First-principles data

Formula & Symmetry & Method & Theoretical Kohn–Sham gap of the NaCl-type polymorph relative to the original structure [eV] & Relative volume change on going to the rocksalt phase [%] \\
\hline
wurtzite LiBr & - & the relaxation of a second structure type (r2SCAN+rVV10) & 0.33 & -17.8 \\
zinc-blende GaBi & - & the relaxation of a second structure type (r2SCAN+rVV10) & 0.00 & -18.6 \\
beta-CuI & P6$_{3}$mc, No. 186 & the relaxation of a second structure type (r2SCAN) & -1.72 & -14.7 \\